Calculated properties

[r2SCAN+rVV10] Br1 Mo1 Se1 (F-43m): total magnetic moment per atom = 0.0 Bohr magnetons per atom
[r2SCAN+rVV10] I5 La1 Mg1 (Cmcm): total magnetic moment per atom = 0.0 Bohr magnetons per atom
[r²SCAN] Zr2TlN MAX phase: total magnetic moment per atom = 0.0 Bohr magnetons per atom
[HSE06+D3] In2 O10 Te2 Zn1 (P-421m): total magnetic moment per atom = 0.0 Bohr magnetons per atom